{"compound": "MoO(CH₃)Cl₂* → MoOCl₂* + CH₃* on Mo(110)", "method": "harmonic transition-state theory on rev-vdW-DF2", "remark": "this method missed its lab check on barriers; the barrier may be far too high, as the path may not begin at the reactant's lowest pose; further bonds break past the saddle", "base-10 logarithm of the per-site reverse rate constant in s⁻¹ at 300 °C and unit coverages": 5.8}
{"compound": "the reaction AlH2(Me-amd)* → AlH(Me-amd)* + H* on Rh(111)", "system": "Me-amd: N,N'-dimethylacetamidinate", "method": "harmonic transition-state theory on rev-vdW-DF2", "remark": "this method missed its lab check on barriers; the path may not begin at the reactant's pose; no saddle was found on the path", "base-10 logarithm of the per-site reverse rate constant in s⁻¹ at 300 °C and unit coverages": 12.6, "log10 of the reaction probability per gas-surface collision at 300 °C": 0.0}
{"compound": "the reaction SiO* → O* + Si* on Si-terminated tetragonal MoSi2(112)", "method": "harmonic transition-state theory on r²SCAN+rVV10//rev-vdW-DF2", "remark": "the same calculation in rev-vdW-DF2 missed its lab check on barriers", "base-10 logarithm of the per-site reverse rate constant in s⁻¹ at 300 °C and unit coverages": 4.9, "log10 of the reaction probability per gas-surface collision at 300 °C": 0.0}
{"compound": "reaction CH4* → CH3* + H* on Al-terminated RuAl(100) precovered with 5.6 CH3 per nm²", "system": "1.07 nm² surface supercell", "method": "harmonic transition-state theory on rev-vdW-DF2", "remark": "this method missed its lab check on clean surfaces' barriers; the layer rearranges into a higher form than its reference, and a lower one may exist", "base-10 logarithm of the per-site reverse rate constant in s⁻¹ at 300 °C and unit coverages": 3.5}
{"compound": "Al(N(CH₃)₂)2* + TiBr₄* → Al(N(CH₃)₂)2Br* + TiBr₃* on the Al-terminated γ-TiAl(110) surface", "method": "harmonic transition-state theory on RPBE//rev-vdW-DF2", "remark": "may include the slab's own magnetism; the program warned about an electronic state; close to its periodic image, so may depend on the cell's size", "base-10 logarithm of the per-site reverse rate constant in s⁻¹ at 300 °C and unit coverages": 8.6}
{"compound": "surface reaction BN(ads) → B(ads) + N(ads) on Al/Sc-terminated Al₃Sc(111)", "method": "harmonic transition-state theory on optB88-vdW//rev-vdW-DF2", "remark": "the same calculation in rev-vdW-DF2 missed its lab check on barriers; the surface itself rearranges; an adsorbed atom has sunk below the surface", "base-10 logarithm of the per-site reverse rate constant in s⁻¹ at 300 °C and unit coverages": 6.2}
{"compound": "reaction TiCl4* + Si* → TiCl3* + SiCl* on Si-terminated C49-TiSi2(021) (axes a < c < b)", "method": "harmonic transition-state theory on rev-vdW-DF2", "remark": "this method missed its lab check on barriers; the surface itself rearranges; the barrier may be too low, as DFT didn't follow the whole path; DFT didn't follow the whole path", "base-10 logarithm of the per-site reverse rate constant in s⁻¹ at 300 °C and unit coverages": 0.2}
{"compound": "the reaction CH2C(CH2)NH2* → CH2C(CH2)NH* + H* on Al-terminated θ-CuAl2(001)", "method": "harmonic transition-state theory on rev-vdW-DF2", "remark": "this method missed its lab check on barriers; the surface itself rearranges", "base-10 logarithm of the per-site reverse rate constant in s⁻¹ at 300 °C and unit coverages": -0.4}
{"compound": "reaction Zn(Me-amd)(C2H5)* → Zn(Me-amd)* + C2H5* on Ru(0001)", "system": "Me-amd: N,N'-dimethylacetamidinate", "method": "harmonic transition-state theory on rev-vdW-DF2", "remark": "this method missed its lab check on barriers; no saddle, as the path falls straight to the products; a reactant or product has no intact minimum", "base-10 logarithm of the per-site reverse rate constant in s⁻¹ at 300 °C and unit coverages": 7.0}
{"compound": "the reaction Co(CH2CHCH2)(CO)3* → Co(CH2CHCH2)(CO)2* + CO* on Si-terminated CoSi2(111)", "method": "harmonic transition-state theory on RPBE//rev-vdW-DF2", "base-10 logarithm of the per-site reverse rate constant in s⁻¹ at 300 °C and unit coverages": -2.9, "log10 of the reaction probability per gas-surface collision at 300 °C": -16.4}
{"compound": "Mo(NH₂)Br₂(a) + H(a) → Mo(NH₂)Br(a) + HBr(a) step on a β-Mo₂N(001) slab with both Mo and N in the terminating layer", "method": "harmonic transition-state theory on optB88-vdW//rev-vdW-DF2", "remark": "the same calculation in rev-vdW-DF2 missed its lab check on barriers; the program warned about an electronic state; close to its periodic image, so may depend on the cell's size; no saddle, and the path may rise further", "base-10 logarithm of the per-site reverse rate constant in s⁻¹ at 300 °C and unit coverages": 7.3}
{"compound": "the reaction AlH2(N(CH3)3)* → AlH2* + N(CH3)3* on Ir(111)", "method": "harmonic transition-state theory on optB88-vdW//rev-vdW-DF2", "remark": "the same calculation in rev-vdW-DF2 missed its lab check on barriers; a bond is so stretched that an adsorbate may be little more than its pieces", "base-10 logarithm of the per-site reverse rate constant in s⁻¹ at 300 °C and unit coverages": 4.2}
{"compound": "the reaction SiH2CH2CHCH2* → SiHCH2CHCH2* + H* on Ni/Si-terminated NiSi(111)", "method": "harmonic transition-state theory on RPBE//rev-vdW-DF2", "remark": "the surface itself rearranges; the barrier may be too low, as DFT didn't follow the whole path", "base-10 logarithm of the per-site reverse rate constant in s⁻¹ at 300 °C and unit coverages": 3.7}
{"compound": "Cl atom transfer from adsorbed Nb(CH₃)Cl₂ to the Si-terminated NbSi₂(101̄2) surface, leaving Nb(CH₃)Cl*", "method": "harmonic transition-state theory on optB88-vdW//rev-vdW-DF2", "remark": "the same calculation in rev-vdW-DF2 missed its lab check on barriers", "base-10 logarithm of the per-site reverse rate constant in s⁻¹ at 300 °C and unit coverages": 8.4}
{"compound": "elementary step *Al(acac)Cl₂ → *AlCl₂ + *acac on CoAl(110) (Al/Co-terminated)", "system": "acac: acetylacetonate", "method": "harmonic transition-state theory on RPBE//rev-vdW-DF2", "base-10 logarithm of the per-site reverse rate constant in s⁻¹ at 300 °C and unit coverages": 10.2, "log10 of the reaction probability per gas-surface collision at 300 °C": -15.2}
{"compound": "the reaction SiHF3* → SiF3* + H* on W(110)", "method": "harmonic transition-state theory on RPBE//rev-vdW-DF2", "remark": "it probably has a faster way to split; no saddle was found on the path", "base-10 logarithm of the per-site reverse rate constant in s⁻¹ at 300 °C and unit coverages": 2.7, "log10 of the reaction probability per gas-surface collision at 300 °C": -3.7}
{"compound": "decomposition of surface-bound CHOH to surface-bound CH and OH on silicon-terminated TaSi₂(101̄2)", "method": "harmonic transition-state theory on r²SCAN+rVV10//rev-vdW-DF2", "remark": "the same calculation in rev-vdW-DF2 missed its lab check on barriers", "base-10 logarithm of the per-site reverse rate constant in s⁻¹ at 300 °C and unit coverages": -8.7}